First-principles data

[r²SCAN] NaCl-type PaAs: modulus of elasticity in shear = 64 GPa, elastic modulus = 163 GPa